Simulation summary

[r2SCAN+rVV10] HCHO on hydroxylated α-quartz SiO2(0001) with 9.7 geminal (Q2) silanols per nm², molecular adsorption, coverage 0.70 nm⁻² (remark: at best metastable, as a reacted form is lower in r2SCAN+rVV10): shortest hydrogen bond (O-H···O, from the surface's H to the acceptor) = 1.87 Å, largest change in C-O bond length on adsorption = 0.009 Å, largest change in C-H bond length on adsorption = -0.006 Å